| compound | space group | case | method | remark | result | observed |
|---|---|---|---|---|---|---|
| LiNbO3 | C2/c | - | r²SCAN | - | electronic permittivity 3.99; ionic permittivity 16.2; refractive index 2.00; birefringence 0.405; reflectance below the gap 0.111; electronic polarisability 7.15 Å³ per formula unit | LiNbO3 (R3c): electronic permittivity = 4.5 (single crystal, at 1060 nm, square of refractive index at 1.06 um), size of the birefringence = 0.09 (single crystal, at 589 nm); LiNbO3 (trigonal, R3c): refractive index = 2.286 (at 633 nm) |
| PbSn₃Te₄ | Cmmm | - | HSE06+SOC | - | undoped Seebeck coefficient with scattering by density of states (300 K) 66 μV/K; undoped Seebeck coefficient with scattering by density of states (600 K) 53 μV/K; undoped Seebeck coefficient with scattering by density of states (900 K) 42 μV/K | - |
| Sr₅Nb₄O₁₅ | P-3c1 | - | r²SCAN | - | strongest infrared line 219 cm-1; strongest infrared line's intensity 5214 km/mol; total infrared intensity 31679 km/mol; highest polar longitudinal frequency 851 cm-1 | - |
| tetragonal CsAuBr3 perovskite | I4/mmm | - | r2SCAN+rVV10 | - | volume 33.2 Å³/atom | - |
| triclinic CaGe₂O₅ | - | holes | r2SCAN+SOC | - | Seebeck coefficient at 300 K (doping 1e+18 per cm³) 715 μV/K; Seebeck coefficient at 300 K (doping 1e+19 per cm³) 517 μV/K; Seebeck coefficient at 300 K (doping 1e+20 per cm³) 320 μV/K; Seebeck coefficient at 300 K (doping 1e+21 per cm³) 137 μV/K | - |
| Al2SbAs | P-4m2 | at 600 K | r2SCAN+rVV10 | - | lattice thermal conductivity 21 W/(m K); isotopically pure lattice thermal conductivity 21 W/(m K); lattice thermal conductivity in 100 nm grains 9.6 W/(m K); lattice thermal diffusivity 13 mm²/s; isochoric heat capacity 1.56 MJ/(m³ K); heat capacity weighted anharmonic linewidth percent of frequency 0.72 | - |
| Rb₂NaHoF₆ | I4/m | - | r²SCAN | without LO-TO splitting | highest zone-center phonon 505 cm-1 | - |
| SrAu₂O₄ | I4₁/a | T = 300 K | r²SCAN | - | lattice thermal conductivity 15 W/(m K); isotopically pure lattice thermal conductivity 15 W/(m K); lattice thermal conductivity in 100 nm grains 7.9 W/(m K); lattice thermal diffusivity 6.3 mm²/s; isochoric heat capacity 2.33 MJ/(m³ K); heat capacity weighted anharmonic linewidth percent of frequency 0.93 | - |
| Ca₁₁(CN₂)₂N₆ | P4₂/mnm | - | r²SCAN | - | electronic permittivity 5.01; ionic permittivity 10.5; refractive index 2.24; birefringence 0.117; reflectance below the gap 0.146; electronic polarisability 51.2 Å³ per formula unit | - |
| Cu₄O(PO₄)₂ | P-1 | - | r2SCAN and HSE06 | - | strongest infrared line 1065 cm-1; strongest infrared line's intensity 1808 km/mol; total infrared intensity 10860 km/mol; highest polar longitudinal frequency 1178 cm-1 | - |
| Pt₂TeSe₃ | C2/m | - | HSE06+SOC | - | undoped conductivity over relaxation time (best conducting, 300 K) 0.014 ×10¹⁸ per Ω m s; undoped conductivity over relaxation time (best conducting, 600 K) 0.64 ×10¹⁸ per Ω m s; undoped conductivity over relaxation time (best conducting, 900 K) 2.8 ×10¹⁸ per Ω m s; undoped conductivity over relaxation time (second, 300 K) 0.0099 ×10¹⁸ per Ω m s; undoped conductivity over relaxation time (second, 600 K) 0.51 ×10¹⁸ per Ω m s; undoped conductivity over relaxation time (second, 900 K) 2.4 ×10¹⁸ per Ω m s | - |
| CsAuO | I4/mmm | - | r2SCAN and r2SCAN+rVV10 | - | electronic permittivity 3.88; ionic permittivity 3.05; refractive index 1.97; birefringence 0.225; reflectance below the gap 0.107; electronic polarisability 9.13 Å³ per formula unit | - |